crystal  symmetry  case  method  remark  result
gaseous PHF2  -  name: difluorophosphine  binary-encounter-Bethe (BEB) theory on G0W0 levels//ωB97X-D3(BJ)  not checked against measurements  peak position of the electron-impact ionization cross section 96 eV
SiH3 adsorbed on Ru/Si-terminated CsCl-type RuSi(110) precovered with 14.4 Si per nm²  -  A = 0.97 nm²  rev-vdW-DF2  the surface itself rearranges  net adsorbate charge (Bader partitioning of the electron density) 0.03 e; Δφ on adsorption 0.15 eV; wavenumber of the stiffest harmonic adsorbate mode 2145 cm-1
uncovered (111) face of platinum  -  Si atom (in C6H14NSi; bonded to N, and to 3 Pt of the surface) of reacted SiH3(NiPr2) (split into C6H14NSi (on Pt) and 3 × H (on Pt)), areal coverage of 0.94 per square nanometer  r2SCAN ΔSCF on r2SCAN+rVV10 geometries  not checked against measurements; other products may be lower  vacuum-referenced Si 2p3/2 BE shift (adsorbate-free substrate's work function added) from the gas-phase SiH3(NiPr2) value for Si with bonds to 3 H and N -0.89 eV; initial-state part of the Si 2p3/2 shift (relative to Si bonded to 3 H and N in gaseous SiH3(NiPr2), after adding the adsorbate-free surface's work function) 2.35 eV; final-state (screening) part of the Si 2p3/2 shift (relative to Si bonded to 3 H and N in gaseous SiH3(NiPr2), after adding the adsorbate-free surface's work function) -3.24 eV
product complex of the gas-phase protolysis Cu(iPr-amd) + CH3CH(CH3)OH → Cu(CH3CH(CH3)O) + HiPr-amd  -  singlet; HiPr-amd: N,N'-diisopropylacetamidine, iPr-amd: N,N'-diisopropylacetamidinate  PW6B95-D3(BJ)//ωB97X-D3(BJ)  not checked against measurements  enthalpy relative to the separated reactants at 298 K -144.5 kJ/mol
Al2O3/As-terminated In0.5Ga0.5As(001)  -  O atom (bonded to 3 Al at 1.82 to 1.90 Å; 2.4 Å from the defect's centre; 3.5 Å into the amorphous Al2O3 from the interface) at an O vacancy (charge 0; 2.8 Å into the amorphous Al2O3 from the interface) in a stack  HSE06 ΔSCF  atoms' shifts narrowly missed their lab check; one small model of the interface; the alloy is an ordered stand-in  change in the same atom's O 1s binding energy on introducing the defect -0.10 eV
(101)-oriented alpha-cristobalite SiO2 with 4.9 Q3 Si-OH surface sites per nm²  -  band of the torsion of OH bonded to Si (2 modes per cell) at the reacting site after the step O-H* + MoCl5 → O-MoCl4* + HCl, simulation cell of 1.6 nm²  r2SCAN+rVV10  such values missed their lab check in r2SCAN+rVV10; the product may have lower forms; less sure, as it couples to atoms that were held  lowest harmonic normal-mode frequency within the band 471 cm-1; harmonic frequency ω of the band's highest-frequency mode 500 cm-1
C vacancy near the SiO2/4H-SiC(11-20) interface  -  at a depth of 5.3 Å in the 4H-SiC from interface 1, site bound to 4 Si  HSE06  one site in one model; this method missed its lab check; includes rebonding  1D configuration coordinate offset ΔQ, charge states 0/-2 6.4 amu^½ Å
c-BN  -  cerium-for-boron substitution  HSE06  not converged with the cell's size; not checked against measurements  emission FWHM at room temperature for hole capture in charge state 0 0.58 eV
diffusion of the pair of substitutional Si and a vacancy on Al sites along the Σ5 (310)[001] symmetric tilt grain boundary in θ-CuAl2  -  -  r²SCAN  not checked against measurements  segregation energy relative to the same defect in bulk CuAl2 (negative = favourable) -1.01 eV
HfZrO4  Pc  F on O's site next to Si on Hf's site, polar orthorhombic phase, Hf and Zr in alternate (001) planes, charge 0, spin 1/2, on the O site with 2 Hf and 1 Zr at a mean 2.11 Å, about C1 symmetry, nucleus: Hf with 7 O at 2.03 to 2.26 Å, 3.39 Å from the atom with the most spin  r2SCAN on HSE06 geometries  this charge is never the stable one; the isotropic part lacks core polarization  ¹⁷⁷Hf isotropic hyperfine parameter a_iso 15.6 MHz; ¹⁷⁷Hf anisotropic hyperfine parameter b (A∥ = a + 2b) 0.95 MHz
β-ZrF4(100) with one added ZrF4 unit  -  reaction Zr* + 4 F* + PEt3(g) → ZrF4(PEt3)(g) at the added Zr atom (originally bonded to 6 F), 1.54 nm² cell  ωB97M-V//r2SCAN+rVV10  not checked against measurements  overall reaction energy, normalised to the number of atoms removed 1.11 eV
Ru_i in amorphous GeSe  -  q = +3, E_F = E_g/2 above the VBM, average of the lowest-energy sites of all cells  r2SCAN+rVV10 on r2SCAN geometries  not checked against measurements; a learned potential made the glass; charge or spin leaves the guest in some cells  solution energy with bulk ruthenium as the reference state 0.53 eV; solution energy referenced to the isolated Ru atom -6.14 eV
monoclinic HfO2  P21/c  Lu on Hf's site next to Y on Hf's site, charge -1, spin 1/2, about C1 symmetry  DD-PBE0 on HSE06 geometries  this charge is never the stable one  total hafnium spin population -0.02 electrons; total lutetium spin population 0.00 electrons; total oxygen spin population 1.03 electrons; total yttrium spin population -0.01 electrons
H diffusion along the Σ5(310)[001] symmetric tilt GB in bcc Mo  -  -  r²SCAN  this method missed its lab check  substitutional H energy relative to the most stable H site there 1.81 eV; ΔE(H_i) relative to the most stable H state there 0.00 eV
Si(100)-(2×1):F with F–Si–Si–F dimers  -  Si atom (in C2H8NSi; bonded to 2 H and N, and to F of the surface) of reacted SiH3(NMe2) (split into C2H8FNSi (with F from the slab, with no bond to the surface) and H (on Si)), areal coverage of 0.85 per square nanometer  r2SCAN+rVV10  other products may be lower  internuclear distance of the silicon-hydrogen bond 1.47 Å; internuclear distance of the silicon-nitrogen bond 1.69 Å; adsorbate–surface Si–F bond length 1.63 Å; height above the topmost non-hydrogen atom of the adsorbate-free surface 1.4 Å
alpha-Al2O3  R-3c  N on O's site next to Si on Al's site, charge -2, atom: Si with 1 N at 1.69 Å and 2 O at 1.76 Å, part of the defect  HSE06 ΔSCF on r2SCAN geometries  such values missed their lab check; the frozen core may make Si's shifts 10 to 20% too large  Si 2p binding energy minus that of silicon substituting for aluminum in charge state +1 -4.80 eV